Computed values

DFT-PBEsol run on MnAgCuSiS4 [I-4] finished: net magnetic moment = 0.62 μB/atom
DFT-PBEsol run on (110)-oriented Al2Ca3Ge4 surface [C2/m], 7.7 Å film finished: theoretical band gap = 0.00 eV
DFT-HSE06 run on TaMo [C2/m], (010) surface, 9.0 Å film finished: theoretical band gap = 0.00 eV
DFT-r2SCAN run on SrCuBi [R3m] finished: density of states within about 0.4 eV of the Fermi level = 0.169 states/eV per atom
DFT-PBEsol run on GaCo3Hf3 [Cmcm] finished: density of states within about 0.4 eV of the Fermi level = 0.815 states/eV per atom
BEEF-vdW run on (10-10)-oriented Cu2Pt3 surface [P-3m1], 9.4 Å film (remark: doubtful: it includes the strain energy of another functional's geometry) finished: surface energy = 1.83 J/m2
DFT-PBEsol run on Nb8Na3K3P5O35 [R32], Cl at the O position (site 6 of 7), 1 in 35 finished: substitution energy = 3.59 eV
DFT-PBEsol run on Sn4Pb2S3Se3 [P2/m] finished: bulk modulus = 57 GPa
DFT-HSE06 run on Bi4CaSr3Ba4 [I-42m] finished: volume = 42.2 Å³/atom
HISS run on ZnAs2 [P21/c] finished: theoretical widest gap near the Fermi level = 1.201 eV, theoretical gap between filled and empty levels = 1.201 eV; vs observed: band gap = 0.92 eV
DFT-r2SCAN run on Chevrel-phase YMo6S8 [R-3], neutral Y interstitial, 30-atom cell, from the pure elements finished: formation energy = -1.10 eV
WC run on CoMnCa2Ba2N4 [Cm] (remark: doubtful: it includes the strain energy of another functional's geometry) finished: formation energy = -0.88 eV/atom